DFT results

SrSc2O4 (Cmcm), La substituting for Sr, 1 in 6 by MACE-MPA-0 (machine-learned potential) → substitution energy E$_{sub}$ -1.16 eV
HfPt4S4Se6 (Cm), sheet, 2 layers by HISS+SOC (remark: doubtful) → electron affinity (EA) 4.63 eV
anti-CdI2-type Ti$_{2}$O (No. 164), gadolinium on the titanium site, sublattice concentration 1/18 by optB86b-vdW+U → N(E) within ~0.4 eV of E$_{F}$ 0.520 states/eV per atom, spin polarisation near the Fermi level -4.11 %, cell spin magnetic moment 7.12 Bohr magnetons, maximum local spin moment 6.915 Bohr magnetons
(101)-oriented CaGe$_{3}$ surface (No. 139), film thickness 12.6 Å by hybrid DFT (HSE06) (remark: doubtful: it includes the strain energy of another functional's geometry) → surface energy 0.59 J/m2
Mg4Zn4TeSSe6 (Cm) by WC (remark: doubtful: it includes the strain energy of another functional's geometry) → excess enthalpy over a mechanical mixture of R3m Mg$_{2}$Zn$_{2}$SSe$_{3}$ and R3m Mg$_{2}$Zn$_{2}$TeSe$_{3}$ -3.119 meV per atom
Ba$_{3}$Ta$_{2}$O$_{7}$ (No. 139), niobium on the tantalum site, doped with 25% niobium by optB86b-vdW → N(E) within ~0.4 eV of E$_{F}$ 0.255 states/eV per atom
GaBAs$_{2}$ (No. 122), neutral arsenic vacancy, simulation box of 64 atoms by DFT (r2SCAN) → maximum atomic displacement in the host lattice 0.517 angstrom
SnSi$_{7}$Ge$_{8}$ (No. 156) by DFT (r2SCAN) → lattice constant a 7.906 angstrom, lattice constant c 6.530 angstrom
Ba$_{2}$Cu$_{3}$AuP$_{8}$ (No. 5) by DFT (r2SCAN) → cell volume per atom 21.6 A^3/atom
Ti4GeSi (P4/mcc), neutral Ge vacancy, 24-atom cell, from the pure elements by DFT (LDA) (remark: doubtful: it includes the strain energy of another functional's geometry) → defect formation energy 3.25 eV
(110)-oriented FePdAl$_{2}$ surface (No. 123), film thickness 6.2 Å by AM05 → WF 4.63 eV
(001)-oriented SrPdP surface (No. 198), film thickness 9.5 Å by DFT-PBEsol → WF 3.60 eV
Ga$_{7}$AlSe$_{5}$S$_{3}$ (No. 156), germanium on the gallium site (site 4 of 7), sublattice concentration 1/21 by r2SCAN+D3(BJ) → substitution energy E$_{sub}$ 2.08 eV
(110)-oriented MnFe$_{2}$Ni$_{3}$ surface (No. 38), film thickness 3.7 Å by hybrid DFT (HSE06) → magnetization M 2.16 μB/atom
(001)-oriented VAlF$_{5}$ surface (No. 71), film thickness 11.3 Å by HSEsol → ionization potential (IP) 7.22 eV
Sb$_{2}$S$_{3}$, neutral antimony vacancy (site 2 of 2) in a sheet, simulation box of 30 atoms by hybrid DFT (HSE06) → WF 5.74 eV
Sc5GaN6 (Pmmm), neutral Sc vacancy (site 1 of 3), 48-atom cell by DFT (r2SCAN) (remark: doubtful: the moment doesn't fit the electron count, so bands are partly filled on this k-mesh) → cell spin magnetic moment 0.561 Bohr magnetons, maximum local spin moment 0.148 Bohr magnetons
ScPd$_{14}$Au (No. 123), neutral palladium vacancy (site 3 of 5), pure-element reservoirs, 32-atom supercell by SevenNet-0 (machine-learned potential) → defect formation energy 1.14 eV
MgC$_{2}$ (No. 136), hafnium on the magnesium site, sublattice concentration 1/16 by TPSSh → theoretical width of the largest electronic gap close to E$_{F}$ 2.365 eV, theoretical energy separation between the highest filled and lowest empty states 0.666 eV
hcp Cd (No. 194), neutral monovacancy, simulation box of 36 atoms by DFT (r2SCAN) → N(E) within ~0.4 eV of E$_{F}$ 0.273 states/eV per atom
Sr$_{4}$BiTe$_{3}$ (No. 221) by DFT (r2SCAN) → N(E) within ~0.4 eV of E$_{F}$ 0.514 states/eV per atom
(110)-oriented FeCo$_{2}$Al$_{3}$ surface (No. 123), film thickness 6.0 Å by GAM (remark: doubtful) → magnetization M 0.48 μB/atom
RuCo$_{3}$CuAl$_{3}$ (No. 99), neutral ruthenium antisite on the aluminum site (next to 8 Al, 4 Co, 1 Cu and 1 Ru), pure-element reservoirs, 32-atom supercell by r2SCAN+rVV10 (remark: doubtful: it includes the strain energy of another functional's geometry) → defect formation energy 0.45 eV
(001)-oriented PtCu$_{8}$ surface (No. 139), film thickness 7.3 Å by mBEEF → WF 4.65 eV
Fe4Pt2Pd2GaSi2Ge (I4mm) by DFT (r2SCAN) → mass per unit volume 10.44 g/cm3, ⟨d$_{NN}$⟩ 2.415 angstrom, lattice constant a 5.067 angstrom, lattice constant c 12.70 angstrom, average nearest-neighbor distance around Ge (CN = 9) 2.543 angstrom, average nearest-neighbor distance around Ga (CN = 9) 2.534 angstrom
(101)-oriented Mn$_{2}$B surface (No. 140), film thickness 7.9 Å by DFT-PBEsol (remark: doubtful) → N(E) within ~0.2 eV of E$_{F}$ 0.738 states/eV per atom, spin polarisation near the Fermi level 14.04 %, maximum local spin moment 2.701 Bohr magnetons
Al$_{2}$NP (No. 31) by DFT (r2SCAN) → lattice constant a 3.423 angstrom, length of lattice vector b 6.171 angstrom, lattice constant c 5.534 angstrom, mass per unit volume 2.811 g/cm3, ⟨d$_{NN}$⟩ 2.016 angstrom, average nearest-neighbor distance around P (CN = 4) 2.300 angstrom
TaAu$_{2}$Cu, thin film exposing the (110) face, ≈8 Å thick, Au → Li substitution at the outermost Au sites by DFT (r2SCAN) → WF 3.40 eV
Hf$_{3}$ZrTaS$_{10}$ (No. 156) by r2SCAN+D3(BJ) → lattice constant a 3.585 angstrom, lattice constant c 29.36 angstrom
(100)-oriented MgLaRhSi$_{2}$ surface (No. 119), film thickness 4.1 Å by DFT-PBEsol → WF 3.09 eV
Cu$_{2}$Al$_{4}$AsPSe$_{4}$ (No. 21) by optB88-vdW → theoretical bandgap 0.91 eV
MgZrRhGa (F-43m) by hybrid DFT (HSE06) → theoretical bandgap 0.00 eV